Simulation summary

1. Ba6HfO8 (space group Fm-3m), neutral O vacancy (5-fold site), 30-atom cell, from the pure elements: MACE-MPA-0+D3(BJ) (machine-learned potential) E_form 5.24 eV
2. orthorhombic SnSi7C2Ge6 (space group Imm2), neutral O at an interstitial site, relative to the pure elements, supercell of 32 atoms: N12 (remark: doubtful: it includes the strain energy of another functional's geometry) E_form -3.61 eV
3. orthorhombic MoPO4 (space group Cmcm), neutral Mo interstitial, relative to the pure elements, supercell of 48 atoms: SCAN (remark: not the ground state; doubtful: it includes the strain energy of another functional's geometry) E_form 5.28 eV
4. trigonal La3Y2LuO9 (space group P3m1), neutral Y-site vacancy (site 2 of 2), relative to the pure elements, supercell of 45 atoms: DFT (PBEsol) E_form 12.42 eV
5. monoclinic MgZn3Si2O8 (space group C2), neutral Mg-on-Zn antisite defect (site 1 of 2), relative to the pure elements, supercell of 28 atoms: hybrid DFT (HSE06) (remark: doubtful: it includes the strain energy of another functional's geometry) E_form -2.63 eV
6. Sn3Pt2S8Se2 (space group P3m1), neutral S vacancy (site 3 of 8), 60-atom cell, from the pure elements: DFT (LDA) (remark: doubtful: it includes the strain energy of another functional's geometry) E_form 1.94 eV
7. RbAgPtF6 (space group P312), neutral O interstitial, 27-atom cell, from the pure elements: hybrid DFT (HSE06) (remark: doubtful: it includes the strain energy of another functional's geometry) E_form 2.08 eV
8. monoclinic Ga6P4AsSb (space group Pm), neutral P-site vacancy (site 4 of 4), relative to the pure elements, supercell of 24 atoms: DFT (r2SCAN) E_form 3.42 eV
9. SrSiO3 (space group Pm-3m), neutral F interstitial, 40-atom cell, from the pure elements: DFT (PBEsol) E_form 3.48 eV
10. cubic Hf4BN3 (space group Pm-3m), neutral Hf-site vacancy (next to 6 N), relative to the pure elements, supercell of 32 atoms: DFT (PBEsol) E_form 3.21 eV
11. tetragonal FeNi5P (space group P4/mmm), neutral P-on-Ni antisite defect (11-fold site), relative to the pure elements, supercell of 28 atoms: GAM (remark: doubtful: it includes the strain energy of another functional's geometry) E_form 1.19 eV
12. Mg14YSn (space group P-6m2), neutral Mg vacancy (next to 10 Mg and 2 Sn), 32-atom cell, from the pure elements: DFT (r2SCAN) (remark: doubtful) E_form 0.83 eV
13. rhombohedral Ti3InS6 (space group R-3), neutral In-site vacancy, relative to the pure elements, supercell of 40 atoms: DFT (PBEsol) E_form 0.58 eV
14. Co2PtNi2Al3 (space group Cmmm), neutral Co vacancy, 32-atom cell, from the pure elements: hybrid DFT (HSE06) (remark: doubtful: it includes the strain energy of another functional's geometry) E_form -5.26 eV
15. W2Se3Te (space group P3m1), neutral Se-on-Te antisite (site 1 of 2), 36-atom cell, from the pure elements: SevenNet-0 (machine-learned potential) (remark: doubtful: it includes the strain energy of another functional's geometry) E_form -0.94 eV
16. Sr4MoVO8 (space group Cmmm), neutral Sr vacancy (site 2 of 2), 28-atom cell, from the pure elements: DFT (PBEsol) (remark: doubtful) E_form 3.57 eV
17. tetragonal Sr2FeO3F (space group I4mm), neutral Sr-site vacancy (next to 4 F and 5 O), relative to the pure elements, supercell of 28 atoms: vdW-DF2 (remark: doubtful: it includes the strain energy of another functional's geometry) E_form 5.93 eV
18. rhombohedral ScAu4Zn2Al (space group R-3m), neutral Sc-site vacancy, relative to the pure elements, supercell of 32 atoms: PET-OMAD-S (machine-learned potential) E_form 2.65 eV
19. orthorhombic CsRbPdS2 (space group Imm2), neutral Li at an interstitial site, relative to the pure elements, supercell of 35 atoms: SevenNet-0 (machine-learned potential) E_form -0.18 eV
20. MgPd4Zn3 (space group P4/mmm), neutral Mg vacancy, 32-atom cell, from the pure elements: DFT (PBEsol) E_form 2.27 eV
21. monoclinic Cu2CoSiO5 (space group C2/m), neutral Si-on-Co antisite defect, relative to the pure elements, supercell of 36 atoms: r2SCAN+rVV10 E_form -2.15 eV
22. cubic MnPd7 (space group Fm-3m), neutral Pd-site vacancy (next to 12 Pd), Pd-rich limit, 32-atom supercell: PET-OMat-S (machine-learned potential) (remark: not the ground state) E_form 1.43 eV
23. orthorhombic SrYCuS3 (space group Cmcm), neutral Y-site vacancy, relative to the pure elements, supercell of 36 atoms: r2SCAN+D3(BJ)-ATM E_form 8.59 eV
24. LaFeAl2O6 (space group R3), neutral Fe-on-Al antisite (site 2 of 2), 40-atom cell, from the pure elements: optB88-vdW (remark: not the ground state; doubtful: it includes the strain energy of another functional's geometry) E_form 5.28 eV
25. trigonal InGa2PAs2 (space group P3m1), neutral As-site vacancy (next to 4 In), relative to the pure elements, supercell of 36 atoms: r2SCAN+D4 E_form 1.99 eV
26. tetragonal Cu9ZnGa2 (space group P4/mmm), neutral Zn-on-Cu antisite defect (site 3 of 4), relative to the pure elements, supercell of 48 atoms: hybrid DFT (HSE06) (remark: doubtful: it includes the strain energy of another functional's geometry) E_form 0.20 eV
27. Ba3SnS4 (space group Pmm2), neutral S-on-Sn antisite, 32-atom cell, from the pure elements: DFT (r2SCAN) E_form 0.16 eV
28. tetragonal Mn2IrRhCo2Al2 (space group P-4m2), neutral Mn-on-Rh antisite defect, relative to the pure elements, supercell of 32 atoms: DFT (r2SCAN) (remark: doubtful) E_form 1.55 eV
29. trigonal Cd4Hg2Se5Te (space group P3m1), neutral Te-site vacancy, relative to the pure elements, supercell of 48 atoms: DFT (r2SCAN) E_form 2.45 eV
30. tetragonal Sr2Ag3GaAl4 (space group P-4m2), neutral Ga interstitial, relative to the pure elements, supercell of 30 atoms: MACE-MPA-0 (machine-learned potential) (remark: doubtful: a label or description may not fit the structure that was computed) E_form 1.09 eV
31. TiTcPtAl (space group F-43m), neutral Pt vacancy, 32-atom cell, from the pure elements: MACE-MPA-0 (machine-learned potential) E_form 3.41 eV
32. Nb5Ru (space group P4/mmm), neutral Ru vacancy, 24-atom cell, Nb-rich: vdW-DF3-opt2 E_form 2.25 eV